chromium fluoride (Cr3F7) (P-1, triclinic)
functional: r2SCAN+U
mean atomic volume: 12.9 Å^3/atom

AlB2-type calcium diboride, ISPIN = 1
functional: r2SCAN
ρ_calc: 2.80 g/cm^3
E_coh per atom: 5.03 eV per atom
total DOS at the Fermi energy: 0.294 per eV per atom

barium rhodium palladium arsenide (BaRhPdAs2) (I-4m2, tetragonal)
functional: r2SCAN
magnetization M: 0.00 μB/atom

Na2FeScS4 (P2/m)
functional: r2SCAN
mean atomic volume: 19.3 Å^3/atom

barium lanthanum iron sulfide (Ba2LaFeS5) (Fmmm, orthorhombic)
functional: r2SCAN
mean atomic volume: 25.5 Å^3/atom

CuFeCl4 (Cmcm)
functional: r2SCAN+rVV10
largest atomic magnetic moment: 3.79 Bohr magnetons
saturation magnetization: 0.00 T
lowest energy among non-FM spin configurations, referenced to FM: -26 meV per magnetic atom

sodium ruthenium oxide (Na3RuO4) (P2/c, monoclinic)
functional: PBE
ρ_calc: 4.01 g/cm^3
decomposition energy (negative if stable): -72 meV atom⁻¹
E_coh per atom: 4.20 eV per atom

LiSr3SbO6 (R-3c, rhombohedral)
functional: r2SCAN
mean atomic volume: 14.1 Å^3/atom